Calculated properties

r²SCAN on r²SCAN+rVV10 geometries predicts that an O atom (bonded to H and O, and to Mg of the surface; donating an H bond to O; one of 2 alike) of intact adsorbed H2O2 on bare, unpassivated (100) MgO (areal coverage of 0.71 per square nanometer) (remark: less sure, as electrons probably drifted into a level that the hole pulls down) has an atoms-in-molecules (AIM) charge on O with the core vacancy present and its charge counted of -0.43 e and a Bader electron gain ΔN of the adsorbate in response to core ionization (overestimates the transferred charge) of 0.34.